Computed values

BHF/Rh(111) was studied in rev-vdW-DF2 (remark: some starts fell apart, so it may be short-lived), where its shortest B–Rh bond length between adsorbate and surface equals 2.01 Å, its r(B–H) within the adsorbate equals 1.21 Å and its r(B–F) within the adsorbate equals 1.34 Å.